Simulation summary

ωB97M-V//ωB97X-D3(BJ) run on product complex of the gas-phase ligand exchange Sc(Me-amd)Cp2 + SiH2Cl2 → ScCp2Cl + SiH2ClN(C(CH3)(NCH3))(CH3), singlet; Me-amd: N,N'-dimethylacetamidinate (remark: not checked against measurements) finished: H − H(separated reactants) at 298 K = -68.7 kJ mol⁻¹
PW6B95-D3(BJ)//ωB97X-D3(BJ) run on the reactant complex of the gas-phase ligand exchange Nb((CH3)3CN)(N(CH3)2)3 + Al(CH3)2Cl → Nb((CH3)3CN)(N(CH3)2)2Cl + Al(N(CH3)2)(CH3)2, singlet (remark: not checked against measurements) finished: H − H(separated reactants) at 298 K = -154.7 kJ mol⁻¹
r²SCAN-D4//ωB97X-D3(BJ) run on reactant complex of the gas-phase abstraction Cu(Me-amd) + H → Cu(CH3NC(CH3)NCH2) + H2, doublet; Me-amd: N,N'-dimethylacetamidinate (remark: not checked against measurements) finished: H − H(separated reactants) at 298 K = -227.3 kJ mol⁻¹
ωB97M-V//ωB97X-D3(BJ) run on gas-phase Mo(C₂H₅)Cl₃ + Zn(C₂H₅)₂ ligand-exchange product complex before dissociation into Mo(C₂H₅)₂Cl₂ and Zn(C₂H₅)Cl, triplet (remark: not checked against measurements) finished: H − H(separated reactants) at 298 K = -133.8 kJ mol⁻¹
r²SCAN-D4//ωB97X-D3(BJ) run on entrance-channel complex of the gas-phase BBr₃ + HN(CH₃)₂ → BBr₂N(CH₃)₂ + HBr protolysis, singlet (remark: not checked against measurements) finished: H − H(separated reactants) at 298 K = -135.4 kJ mol⁻¹
ωB97M-V//ωB97X-D3(BJ) run on intermediate of the gas-phase ligand exchange Ru(CH3)Cp(CO)2 + Al(CH3)3 → Ru(CH3)2(CO)2 + Al(CH3)2Cp, singlet, with both the old and the new bonds (remark: not checked against measurements) finished: H − H(separated reactants) at 298 K = 41.7 kJ mol⁻¹
r²SCAN-D4//ωB97X-D3(BJ) run on reactant complex of the gas-phase oxidative addition NbCp(CO)3 + HI → NbHCpI(CO)3, singlet (remark: not checked against measurements) finished: H − H(separated reactants) at 298 K = -77.9 kJ mol⁻¹
PBE0-D3(BJ)//ωB97X-D3(BJ) run on intermediate of the gas-phase silylation Hf(N(CH3)2)4 + SiH2Cl2 → Hf(N(CH3)2)3(SiHCl2) + HN(CH3)2, singlet, whose only reacting bonds are the old Hf-N and the new H-N (remark: not checked against measurements) finished: H − H(separated reactants) at 298 K = 0.9 kJ mol⁻¹
r²SCAN-D4//ωB97X-D3(BJ) run on reactant-complex minimum on the gas-phase potential energy surface for the oxidative addition CoCl₂ + HI → CoHCl₂I, quartet (remark: not checked against measurements) finished: H − H(separated reactants) at 298 K = -40.6 kJ mol⁻¹
PBE0-D3(BJ)//ωB97X-D3(BJ) run on the reactant complex of the gas-phase protolysis HfF4 + HN(CH3)2 → Hf(N(CH3)2)F3 + HF, singlet (remark: not checked against measurements) finished: H − H(separated reactants) at 298 K = -111.8 kJ mol⁻¹
PBE0-D3(BJ)//ωB97X-D3(BJ) run on entrance-channel complex of the gas-phase MoO(CH₃O)₃Cl + CH₃OH → MoO(CH₃O)₄ + HCl protolysis, singlet (remark: not checked against measurements) finished: H − H(separated reactants) at 298 K = -46.8 kJ mol⁻¹
r²SCAN-D4//ωB97X-D3(BJ) run on the product complex of the gas-phase protolysis RhCp(CO)2 + PH3 → Rh(PH2)(CO)2 + CpH, singlet (remark: not checked against measurements) finished: H − H(separated reactants) at 298 K = 34.5 kJ mol⁻¹
PBE0-D3(BJ)//ωB97X-D3(BJ) run on reactant complex of the gas-phase protolysis CuI + (CH3)2NNH2 → Cu(CH3N(CH3)NH) + HI, singlet (remark: not checked against measurements) finished: H − H(separated reactants) at 298 K = -152.0 kJ mol⁻¹
PBE0-D3(BJ)//ωB97X-D3(BJ) run on gas-phase Hf(CH₃O)₄ + AlCl₃ ligand-exchange product complex before dissociation into Hf(CH₃O)₃Cl and Al(CH₃O)Cl₂, singlet (remark: not checked against measurements) finished: H − H(separated reactants) at 298 K = -250.1 kJ mol⁻¹
ωB97M-V//ωB97X-D3(BJ) run on pre-reaction complex of the gas-phase insertion W(CH₃)₆ + SiH₂ → W(SiH₂CH₃)(CH₃)₅, singlet (remark: not checked against measurements) finished: H − H(separated reactants) at 298 K = -29.5 kJ mol⁻¹
PBE0-D3(BJ)//ωB97X-D3(BJ) run on intermediate of the gas-phase ligand exchange Rh(acac)(cod) + BCl3 → Rh(cod)Cl + BCl2OC(CH3)(CHC(CH3)(O)), singlet, with both the old and the new bonds; acac: acetylacetonate, cod: 1,5-cyclooctadiene (remark: not checked against measurements) finished: H − H(separated reactants) at 298 K = -58.5 kJ mol⁻¹
r²SCAN-D4//ωB97X-D3(BJ) run on reactant complex of the gas-phase reaction Mo(cyclo[CH2CHCHCHCHCHCH])(CO)2 + Si(OH)(CH3)(OSiH3)2 → MoH(cyclo[CH2CHCHCHCHCHCH])(OSi(CH3)(OSiH3)2)(CO)2, singlet; second reactant: a molecular model of a silanol beside a methyl; surface modeled: a low-k organosilicate (remark: not checked against measurements) finished: H − H(separated reactants) at 298 K = -131.1 kJ mol⁻¹
ωB97M-V//ωB97X-D3(BJ) run on the product complex of the gas-phase ligand exchange Cu(iPr-amd) + SiH(CH3)3 → CuH + Si(CH3)3(N(C(CH3)(NCH(CH3)2))(CH(CH3)2)), singlet; iPr-amd: N,N'-diisopropylacetamidinate (remark: not checked against measurements) finished: H − H(separated reactants) at 298 K = -129.3 kJ mol⁻¹
r²SCAN-D4//ωB97X-D3(BJ) run on reactant complex of the gas-phase abstraction Pt(CH3)3Cp + NH2 → Pt(CH2)(CH3)2Cp + NH3, doublet (remark: not checked against measurements) finished: H − H(separated reactants) at 298 K = -7.6 kJ mol⁻¹
PBE0-D3(BJ)//ωB97X-D3(BJ) run on InF₃···SiH₂Cl₂ precursor complex on the gas-phase silylation pathway to In(SiHCl₂)F₂ + HF, singlet (remark: not checked against measurements) finished: H − H(separated reactants) at 298 K = -56.9 kJ mol⁻¹
PBE0-D3(BJ)//ωB97X-D3(BJ) run on product complex of the gas-phase silylation Cu(iPr-amd) + SiHCl3 → Cu(SiCl3) + HiPr-amd, singlet; HiPr-amd: N,N'-diisopropylacetamidine, iPr-amd: N,N'-diisopropylacetamidinate (remark: not checked against measurements) finished: H − H(separated reactants) at 298 K = -217.8 kJ mol⁻¹
PW6B95-D3(BJ)//ωB97X-D3(BJ) run on the product complex of the gas-phase ligand exchange Ru(acac)2(CO)2 + AlH3 → RuH(acac)(CO)2 + AlH2(acac), singlet; acac: acetylacetonate (remark: not checked against measurements) finished: H − H(separated reactants) at 298 K = -311.7 kJ mol⁻¹
r²SCAN-D4//ωB97X-D3(BJ) run on the reactant complex of the gas-phase protolysis Al(CH3CH(CH3)O)(CH3)(NH2) + NH3 → Al(CH3CH(CH3)O)(NH2)2 + CH4, singlet (remark: not checked against measurements) finished: H − H(separated reactants) at 298 K = -96.6 kJ mol⁻¹
PW6B95-D3(BJ)//ωB97X-D3(BJ) run on product complex of the gas-phase protolysis Al(CH3CH(CH3)O)(CH3)2 + HBr → Al(CH3)2Br + CH3CH(CH3)OH, singlet (remark: not checked against measurements) finished: H − H(separated reactants) at 298 K = -130.9 kJ mol⁻¹
r²SCAN-D4//ωB97X-D3(BJ) run on intermediate of the gas-phase ligand exchange Co(Me-amd)2 + BH3 → CoH(Me-amd) + BH2N(C(CH3)(NCH3))(CH3), quartet, with both the old and the new bonds; Me-amd: N,N'-dimethylacetamidinate (remark: not checked against measurements) finished: H − H(separated reactants) at 298 K = -245.2 kJ mol⁻¹
r²SCAN-D4//ωB97X-D3(BJ) run on product complex for the gas-phase protonolysis reaction Hf(CH₃O)₄ + HI → Hf(CH₃O)₃I + CH₃OH, singlet (remark: not checked against measurements) finished: H − H(separated reactants) at 298 K = -88.4 kJ mol⁻¹
PBE0-D3(BJ)//ωB97X-D3(BJ) run on the product complex of the gas-phase ligand exchange Al(C2H5)2(CH3) + Zn(C2H5)2 → Al(C2H5)3 + Zn(C2H5)(CH3), singlet (remark: not checked against measurements) finished: H − H(separated reactants) at 298 K = -55.1 kJ mol⁻¹
PW6B95-D3(BJ)//ωB97X-D3(BJ) run on the product complex of the gas-phase ligand exchange IrF6 + Al(N(CH3)2)3 → Ir(N(CH3)2)F5 + Al(N(CH3)2)2F, quartet (remark: not checked against measurements; spin-contaminated; strong spin-orbit coupling is left out) finished: H − H(separated reactants) at 298 K = -641.3 kJ mol⁻¹
ωB97M-V//ωB97X-D3(BJ) run on the product complex of the gas-phase protolysis Mo(CH2CHCH2)4 + HI → Mo(CH2CHCH2)3I + CH3CHCH2, singlet (remark: not checked against measurements) finished: H − H(separated reactants) at 298 K = -93.7 kJ mol⁻¹
PBE0-D3(BJ)//ωB97X-D3(BJ) run on prereactive complex in the gas-phase abstraction reaction of F atoms with In(CH₃)₃ forming In(CH₂)(CH₃)₂ and HF, doublet (remark: not checked against measurements) finished: H − H(separated reactants) at 298 K = -260.5 kJ mol⁻¹
r²SCAN-D4//ωB97X-D3(BJ) run on reactant complex of the gas-phase abstraction Ru(C6H6)(chd) + Br → Ru(cyclo[CH2CHCHCHCHCH])(C6H6) + HBr, doublet; chd: 1,3-cyclohexadiene (remark: not checked against measurements) finished: H − H(separated reactants) at 298 K = -133.5 kJ mol⁻¹
r²SCAN-D4//ωB97X-D3(BJ) run on encounter complex for gas-phase conversion of Nb(CH₃)₃F₂ and Al(CH₃)₃ into Nb(CH₃)₄F and Al(CH₃)₂F by ligand exchange, singlet (remark: not checked against measurements) finished: H − H(separated reactants) at 298 K = -58.9 kJ mol⁻¹